{"formula": "trigonal ordered In0.5Al0.5P0.5As0.5", "sg": "No. 156", "case": "C substitutional on As (CAs), 1 in 9", "xc": "PET-OMat-S (machine-learned potential)", "substitution energy [eV]": 2.1}
{"formula": "monoclinic BaN8OSi6", "sg": "No. 8", "case": "Al substitutional on Si (AlSi) (next to 3 N and 1 O), 1 in 12", "xc": "GGA-PBEsol", "remark": "doubtful: it relaxed to a cell whose proportions differ from the given one's by over 8%", "substitution energy [eV]": 1.7}
{"formula": "rhombohedral TiMoAl10 intermetallic", "sg": "No. 148", "case": "Ge substitutional on Al (GeAl) (next to 9 Al and 3 Ti), 1 in 40", "xc": "PET-OMAD-S (machine-learned potential)", "substitution energy [eV]": 0.1}
{"formula": "cubic cobalt triphosphide (CoP3)", "sg": "No. 204", "case": "Ir substitutional on Co (IrCo), 1 in 8", "xc": "PET-OMat-S (machine-learned potential)", "substitution energy [eV]": -0.3}
{"formula": "alpha-silicon nitride", "case": "O substitutional on N (ON) (site 2 of 4), 1 in 16", "xc": "GGA-PBEsol", "substitution energy [eV]": 1.3}
{"formula": "In3GaAl2Sb6", "sg": "P-4m2", "case": "Ge substituting for In (site 1 of 2), 1 in 6", "xc": "GGA-PBE", "remark": "doubtful", "substitution energy [eV]": 0.8}
{"formula": "monoclinic Al2In4N5P", "sg": "No. 8", "case": "Zn substitutional on Al (ZnAl) (site 2 of 2), 1 in 4", "xc": "GGA-PBEsol", "substitution energy [eV]": 2.1}
{"formula": "4H-SiC", "sg": "P63mc", "case": "N substituting for C (site 2 of 2), under -1% of biaxial strain in the (0001) plane, 1 in 16", "xc": "MACE-MPA-0 (machine-learned potential)", "substitution energy [eV]": -1.0}